A (10-12)-oriented surface of hexagonal Mg2Cu3Si [No. 194] was studied in r2SCAN (remark: on (10−12), next to Cu), where its r2SCAN activation energy for dissociation of adsorbed H2 equals 0.49 eV, its kinetic barrier to dissociative adsorption of H2 gas with the r2SCAN meta-GGA equals 0.404 eV and its transition-state (TS) energy for H2 splitting at the r2SCAN level equals 0.40 eV. orthorhombic MgInBr3 [No. 62] was studied in DD-RSH-CAM with spin-orbit coupling, where its calculated DD-RSH-CAM minimum direct gap minus fundamental gap equals 0.37 eV. trigonal Bi7Ru16NbO48 [No. 162] was studied in HSE06, where its calculated band gap Eg equals 0.80 eV. Within r2SCAN, cation-ordered wurtzite Zn3WN4 is found to have a volume per atom of 12.2 Å3/atom. Within r²SCAN+rVV10, a (10-10)-oriented surface of hexagonal GaMo3Te3 [No. 176] is found to have a surface energy of 0.23 J/m2. triclinic RhHf7(P2O7)8 [No. 1] was studied in r2SCAN, where its calculated density equals 4.02 g cm⁻³, its E_hull (compound itself excluded from the hull) equals 8 meV/atom and its cohesive energy equals 6.04 eV atom⁻¹. Within r²SCAN+rVV10, tetragonal Ga4SnSb2Te [No. 115] is found to have a magnetic moment of 0.00 Bohr magnetons per atom. Within r2SCAN, CsCl-type TaMo is found to have a shear modulus μ of 81 GPa and a Young's modulus of 218 GPa. Within r²SCAN+rVV10, chalcopyrite zinc silicon arsenide is found to have an equilibrium crystal shape (ECS) elongation of 1.02, a flatness of the crystal's equilibrium form of 1, a percentage of total facet area from the dominant form in the equilibrium morphology of 44 %, a weighted surface energy γ̄ (Wulff shape) of 0.96 J/m2, a 5 nm particle formation energy of -0.105 eV atom⁻¹ and a sphericity of the Wulff shape of 0.94. LaPtIn [P-62m] was studied in r2SCAN, where its volume per atom equals 24.0 Å3/atom. Within the study of adsorption in BEEF-vdW (on RPBE's structures), the (100) surface of Cu3Al [Pmmn] (slab: large) is found to have a BEEF-vdW ensemble spread of the S* binding energy of 0.16 eV. Zr6Ga2O [Fm-3m] was studied in r2SCAN, where its magnetic moment equals 0.00 Bohr magnetons per atom. Within r²SCAN, against HSE06's band edges, an iron substitutional on aluminum (Fe_Al) in monoclinic ordered Ga0.75Al0.25N [No. 6] is found to have a donor ionization energy of 3.09 eV, an EA − EV of 3.19 eV and a depth ΔE of the deepest defect level from the closer of Ec and Ev of 0.62 eV. epsilon-Hf3N2 was studied in r²SCAN+rVV10, where its equilibrium crystal shape (ECS) elongation equals 1.08, its flatness of the crystal's equilibrium form equals 1, its percentage of total facet area from the dominant form in the equilibrium morphology equals 85.1 %, its weighted surface energy γ̄ (Wulff shape) equals 2.19 J/m2, its 5 nm particle formation energy equals -1.414 eV atom⁻¹ and its sphericity of the Wulff shape equals 0.85. Within r2SCAN, Tl2F5 [C2/c] is found to have a calculated density of 8.60 g cm⁻³, an E_hull (compound itself excluded from the hull) of 69 meV/atom, a cohesive energy of 3.18 eV atom⁻¹ and a density of states at the Fermi level of 0.17 per eV per atom. Within r2SCAN, a (211)-oriented surface of tetragonal Fe4Ni5 [No. 123] is found to have a surface energy of 2.55 J/m2. Within GLLB-SC, monoclinic CsBSe3 [No. 14] is found to have a calculated GLLB-SC direct–fundamental gap difference of 0.09 eV. Within HSE06, tetragonal KGaTe2 [No. 122] is found to have a calculated minimum direct energy gap of 2.14 eV and a calculated band gap with SOC of 2.00 eV. Within r²SCAN with the RPA's correction, a neutral carbon vacancy (Vac_C) in monoclinic Hf2V2C3 [No. 12] is found to have a C vacancy formation energy with RPA correction of 2.16 eV. tetragonal Zr2AuIn [No. 123] was studied in r2SCAN, where its mean formation energy of a set of vacancies equals 1.68 eV. Within r²SCAN+rVV10, a (011)-oriented surface of monoclinic TiGa15Bi8P8 [No. 5] is found to have a surface energy of 0.70 J/m2. A neutral silver vacancy (V_Ag) in monoclinic Ag2HgSiSe2S2 [No. 5] was studied in r2SCAN, where its net moment change per monovacancy (ΔM_vac) equals 0.00 μB. A gallium substitutional on germanium (Ga_Ge) in olivine-type Mg2GeS4 was studied in the study of a defect (r²SCAN, against HSE06's band edges, with one trapped carrier's self-interaction removed), where its defect formation energy at mid-gap under the most favorable growth conditions equals 0.12 eV and its mid-gap defect formation energy minimised over sites and allowed chemical potentials equals 0.12 eV. Within r2SCAN, tetragonal Ni4Al [No. 123] (elements: metals) is found to have a minimum site-exchange energy of two unlike atoms of 0.17 eV. Within r2SCAN, a neutral nitrogen vacancy (V_N) in chalcopyrite BeGeN2 is found to have a net moment change per monovacancy (ΔM_vac) of 1 μB. monoclinic Ca2Zr3O8 [No. 12] was studied in SCAN, where its E_form equals -3.60 eV atom⁻¹. Within DD-r²SCANH with spin-orbit coupling, monoclinic Ag2CdGeSe2S2 [No. 5] is found to have a DD-r2SCANH minimum direct gap minus fundamental gap of 0.00 eV. Within r2SCAN, Hf36RhSn18P17 [P-3m1] is found to have a bulk modulus B0 of 120 GPa. Within r2SCAN, a (041)-oriented surface of orthorhombic Zr3Co [No. 63] is found to have a surface energy of 1.74 J/m2. A (11-20)-oriented surface of trigonal FeNiCuGe2 [No. 156] was studied in r2SCAN, where its surface energy equals 1.31 J/m2. Within r2SCAN, VSi23O48 [C2] is found to have a calculated density of 2.65 g cm⁻³, an E_hull (compound itself excluded from the hull) of 14 meV/atom and a cohesive energy of 6.44 eV atom⁻¹. A (101)-oriented surface of orthorhombic CaRhIn [No. 62] was studied in r²SCAN+rVV10, where its surface energy equals 1.10 J/m2.